DFT results

1. Al(CH₃)₃F* + MoOF₃* → Al(CH₃)₂F* + MoO(CH₃)F₃* on Mo(110): harmonic transition-state theory on r2SCAN+rVV10//rev-vdW-DF2 (remark: the same calculation in rev-vdW-DF2 missed its lab check on barriers; a pose with a barely broken bond is lower; only an estimate, as no saddle converged; further bonds break past the saddle) log10 kb (s⁻¹ per site, unit coverages) at 300 °C 7.2